Within scalar-relativistic CCSD(T), the isolated neutral Fe–Ga diatomic system (head-on impact, CM-frame energies, lowest electronic state obtained) (remark: not checked against measurements) is found to have a closest-approach distance at 1 eV of 1.873 Å, a closest-approach distance at 10 eV of 1.492 Å, a closest-approach distance at 30 eV of 1.251 Å, a closest-approach distance at 100 eV of 0.988 Å and a closest-approach distance at 300 eV of 0.761 Å.
Within scalar-relativistic CCSD(T), the isolated neutral P–Cd diatomic system (head-on impact, CM-frame energies, lowest electronic state obtained) (remark: not checked against measurements) is found to have a closest-approach distance at 1 eV of 2.087 Å, a closest-approach distance at 10 eV of 1.578 Å, a closest-approach distance at 30 eV of 1.305 Å, a closest-approach distance at 100 eV of 1.021 Å, a closest-approach distance at 300 eV of 0.794 Å and a closest-approach distance at 3000 eV of 0.3749 Å.
the isolated neutral Lu–Pb diatomic system (head-on impact, CM-frame energies, lowest electronic state obtained) was studied in scalar-relativistic Hartree-Fock (remark: not checked against measurements), where its closest-approach distance at 300 eV equals 1.024 Å, its closest-approach distance at 1000 eV equals 0.777 Å and its closest-approach distance at 3000 eV equals 0.587 Å.
Within scalar-relativistic Hartree-Fock, the isolated neutral La–Re diatomic system (head-on impact, CM-frame energies, lowest electronic state obtained) (remark: not checked against measurements) is found to have a closest-approach distance at 1000 eV of 0.765 Å and a closest-approach distance at 3000 eV of 0.564 Å.
an isolated pair of neutral Tc and Cd atoms (lowest electronic state found, head-on collision, by centre-of-mass energy) was studied in scalar-relativistic CCSD(T) (remark: not checked against measurements), where its closest-approach distance at 1000 eV equals 0.699 Å and its closest-approach distance at 3000 eV equals 0.4986 Å.
the isolated neutral Hf–Tl diatomic system (head-on impact, CM-frame energies, lowest electronic state obtained) was studied in scalar-relativistic CCSD(T) (remark: not checked against measurements; lacks spin-orbit coupling, which matters here; less sure, as one determinant describes the pair poorly), where its closest-approach distance at 30 eV equals 1.579 Å.
Within scalar-relativistic CCSD(T), an isolated pair of neutral Os and Tl atoms (lowest electronic state found, head-on collision, by centre-of-mass energy) (remark: not checked against measurements) is found to have a closest-approach distance at 300 eV of 1.037 Å.
the isolated neutral La–Pb diatomic system (head-on impact, CM-frame energies, lowest electronic state obtained) was studied in scalar-relativistic r2SCAN (remark: not checked against measurements; r2SCAN's free La atom has a configuration that isn't the lowest in CCSD(T); lacks spin-orbit coupling, which matters here), where its closest-approach distance at 1 eV equals 2.251 Å, its closest-approach distance at 3 eV equals 2.141 Å, its closest-approach distance at 10 eV equals 1.926 Å, its closest-approach distance at 30 eV equals 1.659 Å and its closest-approach distance at 100 eV equals 1.332 Å.